| compound | case | functional | Σq_IAO(outer H2O) [e] |
|---|---|---|---|
| neutral complex [TiBr(OH)₃(H₂O)₂] in water | octahedral, singlet | ωB97M-V/SMD//B3LYP-D4 with 12 explicit outer waters | 0.21 |
| [Cu(NO₃)(OH)(H₂O)]− in water | T-shaped, singlet, ligand bound by 1 O; ligand, in any protonation state: nitrate | ωB97M-V/SMD//B3LYP-D4 with 12 explicit outer waters | -0.26 |